[r2SCAN+U] SnTi4MnO12 (space group Cmmm, #65): average volume per atom = 11 Å^3/atom